* ordered Ta0.5Nb0.5C (space group C2/m), (100) facet, thickness t = 15.7 Å: PBE (remark: doubtful: it includes the strain energy of another functional's geometry) surface energy 3.3 J/m2
* PdAg2 (space group C2/m), (100) facet, thickness t = 9.2 Å: SevenNet-0 (machine-learned potential) surface energy 1.0 J/m2
* NbGeCSi (space group P3m1), (11-20) facet, thickness t = 5.5 Å: PBEsol surface energy 1.4 J/m2
* BaGa2As2 (space group P21/c), (010) facet, thickness t = 14.8 Å: PBEsol surface energy 0.8 J/m2
* ordered Cd0.5Zn0.5Se (space group P3m1), (11-20) facet, thickness t = 8.3 Å: LDA (remark: doubtful: it includes the strain energy of another functional's geometry) surface energy 0.4 J/m2
* CsNaF2 (space group R-3m), (11-20) surface, 3.8 Å film: PBE surface energy 0.1 J/m2
* ordered Sn0.5Ge0.5Se (space group Cmc21), (110) facet, thickness t = 4.2 Å: PET-OMat-S (machine-learned potential) surface energy 0.1 J/m2
* wilkmanite (Ni3Se4) (space group C2/m), (110) surface, 10.4 Å film: MACE-MPA-0 (machine-learned potential) surface energy 0.4 J/m2
* MgZr2O5 (space group Cmcm), (001) facet, thickness t = 15.6 Å: PBE+rVV10L (remark: doubtful: it includes the strain energy of another functional's geometry) surface energy 1.6 J/m2
* FeCoPd (space group I4mm), (100) facet, thickness t = 4.3 Å: PET-OMat-S (machine-learned potential) surface energy 1.9 J/m2
* Y2Sc3N5 (space group Immm), (010) facet, thickness t = 7.0 Å: MACE-MPA-0 (machine-learned potential) surface energy 1.2 J/m2
* HgPb2Sn (space group Cm), (010) surface, 6.8 Å film: PET-OMAD-S (machine-learned potential) (remark: doubtful) surface energy 0.3 J/m2
* Zr2Ni (space group I4/mcm), (101) facet, thickness t = 8.0 Å: EAM (force field) surface energy 1.9 J/m2
* α-moly disilicide (space group I4/mmm), (100) facet, thickness t = 6.4 Å: SevenNet-l3i5 (machine-learned potential) surface energy 2.1 J/m2
* ordered SnS0.5Se0.5 (space group Pmn21), (100) facet, thickness t = 6.2 Å: PBEsol (remark: doubtful: it includes the strain energy of another functional's geometry) surface energy 0.5 J/m2
* dimanganese antimonide (space group P4/nmm), (100) facet, thickness t = 3.9 Å: MACE-MPA-0 (machine-learned potential) (remark: not the ground state) surface energy 1.0 J/m2
* In2Ga2AlAs5 (space group Cm), (010) surface, 6.1 Å film: SCAN (remark: doubtful: it includes the strain energy of another functional's geometry) surface energy 0.7 J/m2
* ordered In0.5Ga0.5As0.5Sb0.5 (space group R3m), (11-20) facet, thickness t = 8.6 Å: PW91 (remark: doubtful: it includes the strain energy of another functional's geometry) surface energy 0.3 J/m2
* rutile (titanium(IV) oxide), (001) facet, thickness t = 7.4 Å: PBE+U (remark: doubtful: it includes the strain energy of another functional's geometry) surface energy 1.7 J/m2; vs lab value: TiO2 (rutile, P42/mnm): mean surface energy = 2.2 J/m² (anhydrous surface)
* titanium monoarsenide (space group P63/mmc), (11-20) facet, thickness t = 5.5 Å: r2SCAN+rVV10 (remark: doubtful: it includes the strain energy of another functional's geometry) surface energy 1.7 J/m2
* FeCoO2 (space group P4/mmm), (110) facet, thickness t = 6.3 Å: revPBE (remark: not the ground state; doubtful: it includes the strain energy of another functional's geometry) surface energy 0.5 J/m2
* Ni3In2Sb2 (space group C2/m), (001) surface, 5.0 Å film: PET-OMat-S (machine-learned potential) surface energy 0.5 J/m2
* aluminium diboride (space group P6/mmm), (11-20) facet, thickness t = 10.5 Å: r2SCAN (remark: doubtful: it includes the strain energy of another functional's geometry) surface energy 2.1 J/m2
* CdHgS2 (space group R3m), (11-20) surface, 4.1 Å film: PBE (remark: doubtful: it includes the strain energy of another functional's geometry) surface energy 0.2 J/m2